{"formula": "NaLiSO₄", "sg": "I4̄, no. 82", "xc": "DFT-r2SCAN", "ρ [g/cc]": 2.52, "E_hull (compound itself excluded from the hull) [meV/atom]": 24, "atomisation energy per atom [eV/atom]": 4.41, "lab value": "NaLiSO4 (hexagonal, P31c): density 2.54 g/cm³"}
{"formula": "KPO₃", "sg": "Pnma, no. 62", "xc": "DFT-r2SCAN", "ρ [g/cc]": 2.43, "E_hull (compound itself excluded from the hull) [meV/atom]": 13, "atomisation energy per atom [eV/atom]": 4.99, "lab value": "KPO3 (phase not stated): density 2.393 g/cm³"}
{"formula": "chalcopyrite MgSiAs₂", "xc": "r2SCAN+rVV10", "ρ [g/cc]": 3.62, "E_hull (compound itself excluded from the hull) [meV/atom]": -21, "atomisation energy per atom [eV/atom]": 3.60}
{"formula": "Sr3SnS4", "sg": "Cmc21", "xc": "DFT-r2SCAN", "ρ [g/cc]": 3.85, "E_hull (compound itself excluded from the hull) [meV/atom]": 4, "atomisation energy per atom [eV/atom]": 4.53}